Calculations on Mg4TeS3 in R3m with r2SCAN+rVV10 yield a shear modulus G of 18 GPa and a Young's modulus of elasticity of 49 GPa. Calculations on In4SnS4 in #205 with r2SCAN, harmonic yield a r2SCAN-calculated lowest optical vibrational frequency at Γ (minus sign for imaginary modes) of 40 cm-1, a highest q = 0 phonon frequency from the analytic part of the r2SCAN dynamical matrix of 321 cm-1, a softest cell-doubling zone-boundary phonon in r2SCAN (imaginary frequencies given as negative) of 34 cm-1, a largest imaginary phonon frequency (r2SCAN, given as negative, 0 if none) of 0 cm-1, a maximum phonon energy ħω_max (r²SCAN) of 323 cm-1 and an avg. phonon freq. (DFT, r2SCAN) of 171 cm-1. Calculations on cubic NpPd3(111) surface with r²SCAN yield a work function of 3.83 eV. With r2SCAN, with independent particles, we obtain for Sc3MgAg4 in P4/mmm an optical constant k of the film at 193 nm of 2.09, a film RI at 193 nm of 1.48 and a thickness giving an optical density (OD) of 3 at a wavelength of 193 nm of 52 nm.